Calculations on RbLiCuAs (space group P21/m) (+1% biaxial strain in the (001) plane) with DFT-HSE06 yield a longest center-to-vertex distance in the Rb coordination polyhedron of 4.340 Å and a strain perpendicular to the (001) plane of -0.929 %. With DFT-HSE06, we obtain for KRb5Ag2Br4 (space group C2/m) (-1.5% uniaxial strain along [100]) a longest center-to-vertex distance in the Rb coordination polyhedron of 3.655 Å and a mean lateral strain ε_lat of 0.464 %. With DFT-HSE06, we obtain for Cs3KRb2O6 (space group Imm2) (+1.2% biaxial strain in the (001) plane) a longest center-to-vertex distance in the Rb coordination polyhedron of 3.146 Å and a strain perpendicular to the (001) plane of -0.618 %.